{"formula": "GeHf5N8", "sg": "Pm", "xc": "LAK", "remark": "doubtful", "electron effective mass m* [m_e]": 0.46}
{"formula": "ordered Zr2Ta0.5Nb0.5MoN4", "sg": "Fmm2, orthorhombic", "case": "+3% (001) biaxial strain", "xc": "GGA-PBEsol", "N(E) within ~0.4 eV of E_F [states/eV per atom]": 0.358, "E_strain [meV per atom]": 34.82, "average in-plane normal stress (+ tensile, − compressive) [GPa]": 16.52}
{"formula": "CoPd", "sg": "C2/m, monoclinic", "case": "+1% (100) biaxial strain, out-of-plane dimension fixed", "xc": "PET-OMat-S (machine-learned potential)", "E_strain [meV per atom]": 3.170, "average in-plane normal stress (+ tensile, − compressive) [GPa]": 3.618}
{"formula": "ordered HgSe0.5Te0.5", "sg": "R3m, rhombohedral", "xc": "GGA-PBE", "B_0 [GPa]": 38}
{"formula": "Mg3Cd5O8", "sg": "Pm", "xc": "HSE06@PBE", "calculated energy band gap [eV]": 1.66}
{"formula": "Ba2BiTaO6", "sg": "R-3", "case": "-2% biaxial strain in the (0001) plane", "xc": "PET-MAD-S 1.6 (machine-learned potential)", "atomic volume [Å3/atom]": 15.5}
{"formula": "alpha-BiB3O6", "case": "+0.75% (100) biaxial strain", "xc": "mBJ", "remark": "doubtful", "orientationally averaged effective hole mass (harmonic average) [m_e]": 1.570}
{"formula": "TiO2", "sg": "Pnma", "xc": "MACE-MPA-0 (machine-learned potential)", "remark": "doubtful", "enthalpy of formation [eV/atom]": -3.21, "expt.": "TiO2 (phase not stated): formation enthalpy -944.7 kJ/mol (298 K)"}
{"formula": "As2Sb2S3Te3", "sg": "C2/m", "xc": "PBE+D3(BJ)", "lowest optical-branch frequency at the BZ center (negative for an imaginary mode) [cm⁻¹]": 30.85}
{"formula": "C14 ZrOs2", "case": "+2.4% (0001) biaxial strain", "xc": "GGA-PBEsol", "N(E) within ~0.4 eV of E_F [states/eV per atom]": 0.942, "E_strain [meV per atom]": 24.99, "average in-plane normal stress (+ tensile, − compressive) [GPa]": 9.322}
{"formula": "MnCoPd", "sg": "P3m1", "xc": "MACE-MPA-0 (machine-learned potential)", "enthalpy of formation [eV/atom]": 0.10}
{"formula": "ordered Ga1.5Al0.5NP", "sg": "Cmm2, orthorhombic", "xc": "GGA-PBEsol", "enthalpy of formation [eV/atom]": -0.40}
{"formula": "BiTlSe2", "sg": "R-3m, rhombohedral", "xc": "GGA-PBEsol", "enthalpy of formation [eV/atom]": -0.42}
{"formula": "LaLuAl2O6", "sg": "I-42m, tetragonal", "xc": "GGA-PBE", "enthalpy of formation [eV/atom]": -3.28}
{"formula": "ordered Ta1.5Nb1.5Ge", "sg": "R32, rhombohedral", "case": "-1.5% [0001] uniaxial strain", "xc": "PET-OMAD-S (machine-learned potential)", "atomic volume [Å3/atom]": 16.6}
{"formula": "Nb3RuCN2", "sg": "I4mm, tetragonal", "case": "at 6 GPa", "xc": "AM05", "atomic volume [Å3/atom]": 11.4}